Calculated properties

bixbyite yttrium oxide, hafnium–aluminum complex (Hf_Y–Al_Y), charge 0, C1 symmetry, local vibrational mode: the 2nd highest of 2 found about its light atoms, mainly a stretch of O-Al
functional: r²SCAN
remark: its lab check passed, but had no case like this
change in harmonic vibrational frequency on ¹⁸O labelling of one ¹⁶O lying 1.81 Å from the Al of the defect: -18.7 cm^-1

a shorted capacitor of tetragonal (P4mm) PbZr0.5Ti0.5O3 (001) between Ni-ended NiAl(001) electrodes, 17 cation planes thick, ending in (Zr,Ti)O2, ordered alloy, CsCl-type NiAl strained to fit the film, abrupt single-domain model, planes counted from the interface that the polarization points away from
functional: r2SCAN+rVV10
remark: not checked against measurements
out-of-plane polar offset Δz(cation–anion) at cation plane 1: 0.31 Å
out-of-plane polar offset Δz(cation–anion) at cation plane 2: 0.36 Å
out-of-plane polar offset Δz(cation–anion) at cation plane 3: 0.31 Å
out-of-plane polar offset Δz(cation–anion) at cation plane 4: 0.40 Å
out-of-plane polar offset Δz(cation–anion) at cation plane 5: 0.31 Å
out-of-plane polar offset Δz(cation–anion) at cation plane 6: 0.40 Å